crystal; symmetry; case; functional; result; measured
cubic PtLiAs; F-43m, no. 216; -; r²SCAN; "mass per unit volume 9.27 g/cm^3; energy relative to competing phases 145 meV atom⁻¹; cohesive energy E_c 3.92 eV atom⁻¹; DOS at the Fermi level 0.48 per eV per atom"; -
cubic Lu3CSb; Pm-3m, no. 221; -; r²SCAN; heat of formation -0.73 eV atom⁻¹; -
monoclinic Cd2Ba2SbAs2; C2/m, no. 12; -; r2SCAN+rVV10; heat of formation -0.94 eV atom⁻¹; -
Na2BaPt; Cmcm; -; r2SCAN, from the optical spectrum; plasma frequency ω_p of the free electrons 3.27 eV; -
cubic TaSe2; Fd-3m, no. 227; -; r²SCAN; "flat-surface solar absorptance 58 %; luminous transmittance in daylight (200 nm film) 0.0 %; spectral reflectance at 633 nm 33 %; plasmonic FOM (−Re ε/Im ε) at 633 nm 0.00; difference in %R between polarizations (λ = 633 nm) 0 points"; -
trigonal K3HBr2; P-3m1, no. 164; -; r2SCAN+rVV10; "mass per unit volume 2.48 g/cm^3; energy relative to competing phases 24 meV atom⁻¹; cohesive energy E_c 2.74 eV atom⁻¹"; -
orthorhombic RhAsS; Pca21, no. 29; -; r²SCAN; "mass per unit volume 7.11 g/cm^3; energy relative to competing phases -176 meV atom⁻¹; cohesive energy E_c 4.50 eV atom⁻¹"; RhAsS (pyrite type, Pa-3): density = 7.22 g/cm³ (298 K, X-ray density)
orthorhombic IrMoSi; Pnma, no. 62; -; r²SCAN; cell volume per atom 14.2 A^3/atom; -
hexagonal BaNaP; P-62m, no. 189; temperature: 300; Boltzmann equation in PET-MAD (on a structure that the potential relaxed and DFT didn't); phonon mean-free-path at a normalised accumulated thermal conductivity of 0.5 at 300 K (Peierls–Boltzmann equation, ML interatomic potential) 29.7 nm; -
orthorhombic GaNaI4; Pmn21, no. 31; -; r2SCAN+rVV10; "shear modulus 4.6 GPa; Young's modulus 12 GPa"; -
tetragonal ZrBaN2; P4/nmm, no. 129; -; r²SCAN; "energy separation to the next band at the valence band maximum 0.00 eV; minimum energy separation to the next conduction band for states near the CBM 0.34 eV; minimum splitting between the top two valence bands near the VBM 0.00 eV"; -
monoclinic Ga2ICl7; C2, no. 5; -; HSE06; theoretical direct gap E_g^dir 3.06 eV; -
hexagonal Na2Se2; P63/mmc, no. 194; -; r2SCAN, of the electrons alone, at long wavelengths; "double refraction 0.536; RI 2.248"; -
monoclinic TaHf2N4; C2/m, no. 12; -; r²SCAN; magnetic moment per atom 0.00 μB/atom; -
tetragonal Na2SbO5P; P4/nmm, no. 129; -; r²SCAN; heat of formation -2.09 eV atom⁻¹; -
rock-salt BaO; Fm-3m, no. 225; -; r2SCAN+rVV10; magnetic moment per atom 0.00 μB/atom; -